Calculated properties

| Crystal | Space group | System | Theory | Remark | Result |
|---|---|---|---|---|---|
| InBiBa2O6 | Fm-3m | (100) surface plane, BiInO4-terminated, with Ba2O2 beneath | r²SCAN | - | work function Φ 5.63 eV |
| Ba3TiO5 | I4/mcm | (112) surface, ending in half a plane of Ba over O, from the bulk band edges | r²SCAN | - | conduction band minimum below the vacuum level -0.59 eV |
| V4SiSb2 | I4/mcm | (110) surface plane, terminated by a half-occupied layer of Sb, with 2 V beneath | r²SCAN | - | surface energy per unit area 1.15 J m-2 |
| Ge8Se7S | P-1 | cobalt substituting for germanium (Co_{Ge}), Wyckoff 2i, at 0.33 0.73 0.63 in direct coordinates | r2SCAN+rVV10 with HSE06 band edges | - | free-to-bound emission linewidth at 300 K (electron capture in charge state 0) 0.27 eV |
| ferroelectric strontium bismuth niobate | - | lanthanum substituting for strontium (La_{Sr}), Δμ at the growth limit of lowest defect ΔH_f | r2SCAN with HSE06 band edges | further charges may be stable | energy of formation for net charge +1 with the electron chemical potential at the VBM -2.88 eV |
| PZT 50/50 | R3m | molybdenum substituting for titanium (Mo_{Ti}) | r2SCAN with HSE06 band edges | - | zero-phonon transition energy for hole capture by the q = +1 defect 2.36 eV; relaxation energy E_rel (hole capture, initial charge +1) 0.90 eV; average phonon energy for hole capture in charge state +1 78 meV; classical activation energy for non-radiative capture of a hole by the defect with charge +1 0.59 eV; luminescence band maximum for radiative capture of a hole by the defect with charge +1 1.46 eV; emission bandwidth at 300 K for hole capture by a center of charge +1 0.65 eV |
| orthorhombic GeS | Pnma | neutral S vacancy, S-rich | r2SCAN+rVV10 | - | formation enthalpy 2.48 eV |
| Zn5Sc3 | I4/mmm | (001) surface plane, ScZn-terminated, with 2 Zn beneath and, on the other side, terminated by 2 Zn, with Sc beneath | r²SCAN | - | average surface energy of the two slab faces 1.46 J m-2; mean tensile surface stress τ (in-plane average) 1.5 N/m |
| SrLiBO3 | P21/c | (100) surface plane, O-terminated, with Li beneath | r²SCAN | - | filled surface-state level above E_v 0.41 eV; E_CBM − E_SS (lowest unoccupied surface state) 0.41 eV; mean tensile surface stress (τ_11 + τ_22)/2 -0.4 N/m |
| Fe2MnB4 | Immm | (011) surface plane, B-terminated, with Fe beneath | r²SCAN | - | work function Φ 5.07 eV |
| In2TeSe4 | I4/m | (100) surface plane, Se-terminated, with Se and In2Te beneath, from the bulk band edges | HSE | - | ionization energy 6.60 eV |
| Zn0.5Mg0.5GeAs2 | I-42d | random alloy | HSE | - | E_g to the CB edge at the BZ-boundary k-point (0.5, 0.5, 0) 1.54 eV |